{"compound": "MoPt4", "space_group": "I4/mmm", "system": "Ag substitutional on Pt (next to 12 Pt), Ag doping level: 12.5%", "method": "HISS", "mean density of states in a window of roughly ±0.4 eV centred on EF [states/eV per atom]": 0.591}
{"compound": "TiNb2Pt", "space_group": "P42/mmc", "system": "neutral antisite Nb on the Ti sublattice, 32-atom simulation cell", "method": "vdW-DF3-opt1", "mean density of states in a window of roughly ±0.4 eV centred on EF [states/eV per atom]": 0.939}
{"compound": "In6NP2As3", "space_group": "P1", "system": "neutral In-site vacancy (site 2 of 6), relative to the pure elements, supercell of 24 atoms", "method": "r²SCAN", "formation energy [eV]": 4.05}
{"compound": "BaCrP2O7", "space_group": "P-1", "system": "neutral Ba interstitial, relative to the pure elements, supercell of 44 atoms", "method": "HSE06", "formation energy [eV]": 3.24}